Calculated properties

Q: What does r2SCAN+rVV10 with HSE06 band edges give for Nb substituting for Sb in monoclinic BiSbTe$_3$ (space group P2/m) (ordered alloy, chemical potentials referenced to the elemental phases) (remark: an unsure finite-size correction; not checked against measurements)?
A: The formation energy ΔE$_f$ with the Fermi level at the center of the bandgap is -0.11 eV and the equilibrium charge state for a mid-gap Fermi level is 1 e.

Task: estimate the harmonic transition-state theory on r2SCAN+rVV10//rev-vdW-DF2 result for the reaction HCOOH* → HCO* + OH* on Mo(321) precovered with 6.3 Br per nm² (1.11 nm² cell) (remark: the same calculation in rev-vdW-DF2 missed its lab check on clean surfaces' barriers; any barrier to entering the layer is left out).
Answer: log10(reaction probability per collision from the gas) at 300 °C, site blocking by the layer ignored 0.0